[r²SCAN] extra N atom at an interstitial site in an m-HfO2(010) stack between TiN(001) electrodes, O-enriched by 7.5 per nm², in the terminating plane of the electrode at interface 1, density 9.4×10¹³ cm⁻² (remark: one site in one model): length of the N atom's shortest bond, to N = 1.4 Å, Bader charge of the N atom = -0.97 e